DFT results

With DFT-HSE06, we obtain for the (100) facet of NbHf3CN2 in No. 107 (4.5-Å-thick slab) (remark: doubtful: it includes the strain energy of another functional's geometry) a specific surface energy of 1.67 J m⁻².
With DFT-r2SCAN, we obtain for the (311) surface of L12 TaIr3 in Pm-3m (7.0 Å film) a specific surface energy of 3.57 J m⁻².
Calculations on the (110) facet of Pd4Ti in No. 87 (13.1-Å-thick slab) with PET-MAD-S 1.6 (machine-learned potential) yield a specific surface energy of 1.90 J m⁻².
Calculations on the (100) facet of BiSr2RbO5 in No. 71 (8.5-Å-thick slab) with r²SCAN+D3(BJ) yield a specific surface energy of 0.86 J m⁻².